DFT results

DFT-PBEsol gives NaSbSe2 [R-3m, #166] a density ρ of 4.960 g/cc, a ⟨dNN⟩ of 2.906 angstrom, an a-axis lattice constant of 4.088 angstrom, a c of 21.00 angstrom and a mean Sb-site bond distance (CN = 6) of 2.871 angstrom. As measured, NaSbSe2 (β, NaCl type, high-temperature modification, Fm-3m) has a density of 4.68 g/cm³ (directly measured, not X-ray density).

DFT-r2SCAN gives SnZnCu2SeS3 [Cm, #8] a density ρ of 4.905 g/cc, a ⟨dNN⟩ of 2.336 angstrom, an a-axis lattice constant of 7.759 angstrom, a unit cell dimension b of 7.720 angstrom, a c of 5.497 angstrom and a conventional unit cell angle β of 90.21 °.

DFT-r2SCAN gives GaAl7Ca2O14 [P1, #1] a density ρ of 3.101 g/cc, a ⟨dNN⟩ of 1.798 angstrom, an a-axis lattice constant of 5.467 angstrom, a unit cell dimension b of 7.814 angstrom, a c of 7.861 angstrom and a mean interatomic distance between gallium and its 4 nearest neighbouring atoms of 1.845 angstrom.

DFT-r2SCAN gives ordered PtAl0.75Ga0.25 [Im-3m, #229] a density ρ of 13.33 g/cc, a ⟨dNN⟩ of 2.661 angstrom, an a-axis lattice constant of 6.144 angstrom, a mean interatomic distance between aluminum and its 8 nearest neighbouring atoms of 2.661 angstrom and a mean interatomic distance between gallium and its 8 nearest neighbouring atoms of 2.661 angstrom.